Q: What does DFT (PBEsol) give for a (010)-oriented surface of Sc2AgGa2 (#12) (8.5-Å-thick slab)?
A: The D(E) averaged from about 0.2 eV below to about 0.2 eV above E_F is 0.884 states/eV per atom.

Task: estimate the r2SCAN+SOC result for the (110) surface of HfTaC2 (P4/nmm) (9.0 Å film).
Answer: D(E) averaged from about 0.2 eV below to about 0.2 eV above E_F 0.205 states/eV per atom